{"compound": "Al", "space_group": "Fm-3m", "system": "randomly placed interstitial O atoms, 5.8 per 100 lattice sites", "method": "DFT-PBEsol", "crystal density [g/cc]": 2.78, "(V − V_perfect)/V_perfect at equal number of lattice sites (uncertainty ≥ 0.5 pp) [%]": 2.8}
{"compound": "a-InGaZnO4 at a low density of 5.24 g/cm³", "system": "O atom (bonded to 1 In and 2 Ga; 2.73 Å from the defect) at interstitial H (charge -1; as a hydroxyl; nearest metals Zn at 2.4 Å, In at 2.6 Å, In at 3.0 Å, Ga at 3.2 Å and Ga at 3.2 Å)", "method": "DFT-r2SCAN", "remark": "not checked against measurements; a learned potential made the glass; metals trap two of the electrons, and in HSE06 such forms are almost never as stable as charge +1; includes a lasting rearrangement of the glass; without the cell's charged background, about 0.2 eV higher per unit of positive charge; with the core hole its sign may differ", "O 1s XPS binding energy shift (initial-state approximation) referenced to the mean of all O sites in the defect-free film [eV]": 0.26, "initial-state O 1s core-level binding energy shift relative to the same atom in the defect-free structure [eV]": 0.01}
{"compound": "Cu", "space_group": "Fm-3m, #225", "system": "A-type step on the (111) surface, unreconstructed, one layer high, from the vicinal (112) surface with terraces 5.8 Å wide", "method": "RPBE on rescaled PBEsol geometries", "remark": "the same calculation in r2SCAN+rVV10 missed its lab check", "formation energy per step-edge period [meV]": 237, "step formation energy β per unit length [meV/Å]": 91.0}
{"compound": "rutile SnO2", "space_group": "P42/mnm, #136", "system": "Ta_Sn defect, charge +1, no free-carrier scattering, 1e20 defects/cm³, averaged over directions", "method": "HSE06 (partly with r2SCAN force constants) + T-matrix and Boltzmann transport", "remark": "the same calculation in r2SCAN missed its lab check on dopants that give free carriers", "lattice thermal conductivity at 300 K with defect scattering from the mass difference only [W m⁻¹ K⁻¹]": 42.9}
{"compound": "NiSi", "space_group": "Pnma", "system": "Mo on Si's site, rich limits set by the pure elements or spontaneous vacancies, ignoring other compounds", "method": "optB86b-vdW on r2SCAN geometries", "remark": "not checked against measurements", "dissolution energy of Mo from bulk Mo (Ni-rich) [eV]": 1.82, "dissolution energy of Mo from bulk Mo (Si-rich) [eV]": 2.80}
{"compound": "zinc blende GaP", "system": "v_Ga defect, charge -1, spin 1, about C3v symmetry, nucleus: Ga with 4 P at 2.36 to 2.37 Å, 4.58 Å from the atom with the most spin, mean of 6 alike", "method": "DFT-HSE06", "Voronoi atomic spin population ρ [electrons]": -0.001, "spin-up minus spin-down s occupation in the atom's PAW sphere [electrons]": -0.001, "site-projected net spin of p character (PAW sphere) [electrons]": -0.002, "atomic d spin population ρ_d (PAW sphere) [electrons]": 0.001}
{"compound": "monoclinic HfO2", "space_group": "P21/c, #14", "system": "Ru_i defect, charge +3, spin 1/2, about Ci symmetry, nucleus: Hf with 7 O at 2.03 to 2.22 Å, 3.0 Å from the atom with the most spin, mean of 2 alike", "method": "r2SCAN on HSE06 geometries", "Voronoi atomic spin population ρ [electrons]": 0.000}
{"compound": "aqueous reaction between the OH⁻ anion and Si(CH2SiH3)(OH)2-CH2SiH3 (a cluster analogue of SiC or SiCO) that breaks the Si–C linkage", "system": "3 further explicit waters, etchant at 1 mol/L, associative path", "method": "PBE0-D3(BJ)/SMD//B3LYP-D4", "remark": "this method missed its lab check; the change with temperature is unreliable", "log10 of the pseudo-first-order Eyring rate constant per bond in s⁻¹ at 80 °C and 1 mol/L etchant": -4.7}
{"compound": "the reaction AlH3* → AlH2* + H* on Al/Ir-terminated IrAl(110)", "method": "harmonic transition-state theory on r2SCAN+rVV10//rev-vdW-DF2", "remark": "the same calculation in rev-vdW-DF2 missed its lab check on barriers", "common logarithm of the reaction probability per molecule striking the surface from the gas at 300 °C": 0.0}
{"compound": "amorphous indium gallium zinc oxide with an atomic ratio of In:Ga:Zn = 1:3:6", "system": "84 O atoms, defect-free, quenched sample 2", "method": "DFT-r2SCAN", "remark": "not checked against measurements; a learned potential made the glass", "mean initial-state ΔE_B(O 1s) of the 9 atoms bonded to 1 In, 1 Ga and 2 Zn (vs. mean of all O) [eV]": 0.19, "mean O 1s core-level binding-energy shift in the initial-state approximation for the 3 sites coordinated by 1 In and 2 Zn, referenced to the mean of all O sites [eV]": -0.25, "mean O 1s core-level binding-energy shift in the initial-state approximation for the 5 sites coordinated by 1 In and 3 Zn, referenced to the mean of all O sites [eV]": -0.03, "O 1s XPS binding energy shift from the all-O average (initial-state approximation, mean of the 5 sites coordinated to 4 Zn) [eV]": -0.16}
{"compound": "*CH3C(CH2)CH2 → *CH3C(CH)CH2 + *H on the Al/Ni-terminated NiAl(110) facet", "method": "RPBE//rev-vdW-DF2", "intrinsic activation energy of the surface step, from the adsorbed reactant [eV]": 1.10}
{"compound": "gas-phase dissociation HtBu-amd → (CH3)2CNHC(CH3)NC(CH3)3 + CH3", "system": "parent molecule: N,N'-di-tert-butylacetamidine", "method": "ωB97M-V//ωB97X-D3(BJ)", "remark": "not checked against measurements", "BDE at 0 K [eV]": 3.53}